{"formula": "MgPt6Pd", "sg": "Fm-3m", "xc": "HSE", "remark": "doubtful", "density of states within about 0.2 eV of the Fermi level [states/eV per atom]": 0.668}
{"formula": "intermetallic LaRh2Zn4", "sg": "I4/mmm, no. 139", "xc": "r2SCAN+SOC", "volume [Å³/atom]": 16.3}
{"formula": "intermetallic Zr2In", "sg": "P63/mmc, no. 194", "xc": "LDA", "density of states within about 0.4 eV of the Fermi level [states/eV per atom]": 1.004}
{"formula": "Ga4SSeTe2", "sg": "R3m, no. 160", "xc": "N12", "remark": "doubtful: it includes the strain energy of another functional's geometry", "formation energy [eV/atom]": -0.41}
{"formula": "BrGa2I", "sg": "C2/m, no. 12", "xc": "rVV10", "shear modulus (Hill average) [GPa]": 7.43, "Young's modulus (Hill average) [GPa]": 19.39, "Poisson's ratio (Hill average)": 0.304}
{"formula": "Au3Ag4", "sg": "Immm", "case": "+1.2% uniaxial strain along [010]", "xc": "SOGGA", "density of states within about 0.2 eV of the Fermi level [states/eV per atom]": 0.239, "energy relative to the unstrained cell [meV/atom]": 0.512, "uniaxial stress, positive in tension [GPa]": 0.838}
{"formula": "intermetallic TiRh", "sg": "P2/m, no. 10", "xc": "r²SCAN", "formation energy [eV/atom]": -0.82, "lab value": "TiRh (phase not stated): formation enthalpy = -143 kJ/mol (calorimetry at 1400 K, high-temperature mixing calorimetry)"}
{"formula": "SrHfNiAs2 (strontium hafnium nickel arsenide)", "sg": "I-4m2, no. 119", "case": "same cell size and shape as SrTiNiAs2", "xc": "PET-OMat-S (machine-learned potential)", "lowest optical phonon at the zone centre (negative if imaginary) [cm⁻¹]": 89.63}
{"formula": "SrZn2SnSi (strontium zinc tin silicide)", "sg": "I4mm, no. 107", "xc": "r²SCAN", "density of states within about 0.2 eV of the Fermi level [states/eV per atom]": 0.194, "Drude plasma energy (mean over directions) [eV]": 4.013, "Drude plasma energy (in the basal plane) [eV]": 4.473, "Drude plasma energy (along c) [eV]": 2.884, "resistivity times mean free path, ρλ (mean over directions) [10⁻¹⁶ Ω m²]": 27.55, "resistivity times mean free path, ρλ (in the basal plane) [10⁻¹⁶ Ω m²]": 22.98}
{"formula": "CaZrPd2", "sg": "P4/mmm", "xc": "PBEsol+DMFT", "largest lasting moment of a d shell in the paramagnet [μB]": 0.017, "largest instantaneous moment of a d shell [μB]": 0.696, "mass enhancement of the quasiparticles": 1.005}
{"formula": "V3Mo3N4 (vanadium molybdenum nitride)", "sg": "P4mm, no. 99", "xc": "PET-OMat-S (machine-learned potential)", "lowest optical phonon at the zone centre (negative if imaginary) [cm⁻¹]": 76.78}
{"formula": "TiNb3S8 (titanium niobium sulfide)", "sg": "R3m, no. 160", "xc": "r2SCAN+D3(BJ)", "volume [Å³/atom]": 19.5}
{"formula": "intermetallic Y2VCu3", "sg": "R-3m, no. 166", "case": "same cell size and shape as Y2VIr3", "xc": "GGA-PBEsol", "density of states within about 0.2 eV of the Fermi level [states/eV per atom]": 1.149, "spin polarisation near the Fermi level [%]": 5.30, "largest spin moment on one atom [μB]": 1.903}
{"formula": "YHfB4 (yttrium hafnium boride)", "sg": "P6/mmm, no. 191", "xc": "HSE", "elastic constant C33 [GPa]": 426.6, "elastic constant C44 [GPa]": 222.4, "Poisson's ratio (Hill average)": 0.113, "longitudinal speed of sound in a polycrystal [km/s]": 7.988, "transverse speed of sound in a polycrystal [km/s]": 5.276, "elastic Debye temperature [K]": 776.6}
{"formula": "1T-Se2Ta", "case": "uniaxially strained by -2% along [1-100]", "xc": "r2SCAN+D3(BJ)", "remark": "without LO-TO splitting", "highest zone-center phonon frequency [cm-1]": 273}
{"formula": "TaPt", "sg": "P4/mmm", "xc": "GGA-PBEsol", "formation energy [eV/atom]": -0.67}